Simulation summary

SCAN+rVV10 predicts that Ti_Ga (site 3 of 6) in AlGa6P3As4 (space group Cm) (1 in every 18 substituted) has a total magnetic moment per cell of 1 Bohr magnetons and a maximum local spin moment of 0.802 Bohr magnetons. HSE06+D3(BJ) gives N substituting for Se (site 1 of 2) in NbSe2 (space group P63/mmc) (12.5% N) a density of states within about 0.4 eV of the Fermi energy of 0.400 states/eV per atom. revTPSS predicts that ordered Ta0.25Nb0.75N (space group Imm2) has a density of states within about 0.4 eV of the Fermi energy of 0.132 states/eV per atom. r2SCAN meta-GGA gives MgZrO3 (space group R3c) an optical transition energy (median) of 9.203 eV. r2SCAN meta-GGA gives Pb_Cu in SnCu3 (space group P6_3/mmc) (1 in every 18 substituted) (remark: doubtful) a substitutional energy of 2.20 eV. optB88-vdW gives a (100)-oriented WZrMn2O8 surface (space group Cmmm) (d_slab = 9.7 Å) (remark: not the ground state; doubtful: it includes the strain energy of another functional's geometry) a surface energy γ of 1.42 J m-2. r2SCAN meta-GGA gives neutral Va_Zr in PtZr2Ge2 (space group P4/mbm) (supercell of 30 atoms) an avg. 1NN radial relaxation around the defect (+ outward, − inward) of -0.027 angstrom and a largest displacement of a host atom of 0.250 angstrom. HSE06 hybrid DFT gives Zn5AgCa2 (space group P2_1/m) a density of states within about 0.4 eV of the Fermi energy of 0.391 states/eV per atom.